{"compound": "ZnMn₃O₇", "space_group": "R3̄", "system": "cadmium dopant on a zinc site, 1 in 4", "method": "PBEsol", "remark": "not the ground state", "substitutional energy [eV]": 0.95}
{"compound": "(010) Ru₂Co₂NiAl₅ surface", "space_group": "Amm2", "system": "8.1 Å film", "method": "PBEsol", "net spin moment [μ_B/atom]": 0.05}
{"compound": "(100) AgSbSe₃ surface", "space_group": "C2/m", "system": "6.8 Å film", "method": "HSE06", "remark": "doubtful: it includes the strain energy of another functional's geometry", "surface energy [J/m2]": 0.13}
{"compound": "Ag3VSe4", "space_group": "P-43m", "system": "neutral V-on-Ag antisite, 32-atom cell", "method": "HSE06", "remark": "doubtful: the run may have ended in a false, metastable or unconverged electronic or spin state", "calculated largest gap near EF [eV]": 1.347, "calculated E_gap (HOMO-LUMO) [eV]": 1.347, "net spin magnetic moment per cell [μB]": 2, "max. atomic spin moment ms [μB]": 1.038}
{"compound": "CaLaAgSe3", "space_group": "Cmcm", "system": "neutral Se-on-Ag antisite, 36-atom cell", "method": "HSE06", "net spin magnetic moment per cell [μB]": 1, "max. atomic spin moment ms [μB]": 0.242}
{"compound": "CoCu2Al", "space_group": "C2/m", "system": "(010) surface, 4.0 Å film", "method": "PBEsol", "remark": "doubtful", "work function [eV]": 4.14}
{"compound": "SrAg4Ge2", "space_group": "P2/m", "system": "neutral Ge vacancy, 28-atom cell, from the pure elements", "method": "BLYP", "remark": "doubtful: it includes the strain energy of another functional's geometry", "energy of formation [eV]": 0.16}
{"compound": "Ni₆Sn₇Bi", "space_group": "Pm", "system": "lead dopant on a tin site (site 5 of 7), 1 in 14", "method": "r2SCAN", "density of states N(E) averaged over approximately EF ± 0.4 eV [states/eV per atom]": 0.427}
{"compound": "AlBP₂", "space_group": "Pmn2₁", "system": "indium dopant on an aluminum site, 1 in 8", "method": "r2SCAN", "lattice parameter a [Å]": 3.485, "lattice parameter b [Å]": 6.368, "c-axis length [Å]": 5.762, "doped-site bond distance d_avg, averaged over the 4 nearest neighbours [Å]": 2.459, "volume change per atom [%]": 1.429}
{"compound": "monoclinic indium vanadate", "space_group": "C2/m", "system": "tantalum dopant on a vanadium site (site 1 of 2), 1 in 4", "method": "PBEsol", "substitutional energy [eV]": -1.18}
{"compound": "Ba₃MgY₃Se₈", "space_group": "R3̄m", "system": "neutral selenium self-interstitial, 30-atom cell, from the pure elements", "method": "r2SCAN+SOC", "remark": "doubtful: it includes the strain energy of another functional's geometry", "energy of formation [eV]": 0.49}
{"compound": "(010) SrMg₂O₃ surface", "space_group": "Immm", "system": "6.2 Å film", "method": "SevenNet-0+D3(BJ) (machine-learned potential)", "surface energy [J/m2]": 1.23}
{"compound": "(101̄0) Ag₃AuSe₂ surface", "space_group": "R32", "system": "8.4 Å film", "method": "MS-B86bl", "electron affinity (EA) [eV]": 4.74}
{"compound": "Sr2Ag", "space_group": "I4/mcm", "system": "(101) surface, 15.8 Å film", "method": "WC", "remark": "doubtful", "density of states N(E) averaged over approximately EF ± 0.2 eV [states/eV per atom]": 0.777}
{"compound": "(112̄0) LiSrP surface", "space_group": "P6₃/mmc", "system": "6.5 Å film", "method": "HSE06", "mean nearest-neighbour distance [Å]": 2.587, "height difference between the highest and lowest nuclei in the film [Å]": 4.857, "shortest nearest-neighbor distance [Å]": 2.304}
{"compound": "(010) Ba₃SnCl₂ surface", "space_group": "Immm", "system": "9.9 Å film", "method": "r2SCAN", "density of states N(E) averaged over approximately EF ± 0.2 eV [states/eV per atom]": 0.273}
{"compound": "Y₃Ru₂Al₉", "space_group": "Immm", "system": "neutral vacant aluminum site (10-fold site), 42-atom cell", "method": "r2SCAN", "density of states N(E) averaged over approximately EF ± 0.4 eV [states/eV per atom]": 0.444}
{"compound": "C15 ScIr₂", "space_group": "Fd3̄m", "system": "neutral iridium-on-scandium antisite defect, 24-atom cell, Ir-rich", "method": "PBEsol", "energy of formation [eV]": 1.55}
{"compound": "RhPCl₂", "space_group": "P3m1", "system": "2D sheet, 2 layers", "method": "HISS", "remark": "doubtful", "E_vac − E_VBM [eV]": 8.31}
{"compound": "PbMnBr₄", "space_group": "P2/m", "system": "2D sheet, 2 layers", "method": "SevenNet-0+D3(BJ) (machine-learned potential)", "energy of cleavage [J/m2]": 0.20}
{"compound": "epsilon-FeSi-type nickel monosilicide", "system": "beryllium dopant on a silicon site, 25% Be", "method": "r2SCAN", "density of states N(E) averaged over approximately EF ± 0.4 eV [states/eV per atom]": 0.302}
{"compound": "TeS", "space_group": "C2", "method": "PET-OMAD-S+D3(BJ) (machine-learned potential)", "remark": "doubtful: it relaxed to a cell whose proportions differ from the given one's by over 8%", "compression modulus [GPa]": 33}
{"compound": "(112̄0) RbDyO₂ surface", "space_group": "R3̄m", "system": "6.9 Å film", "method": "PBEsol", "net spin moment [μ_B/atom]": 1.25}
{"compound": "Y2BiTe", "space_group": "R-3m", "system": "(11-20) surface, 6.6 Å film", "method": "r2SCAN", "mean nearest-neighbour distance [Å]": 3.042, "height difference between the highest and lowest nuclei in the film [Å]": 4.917, "shortest nearest-neighbor distance [Å]": 2.935}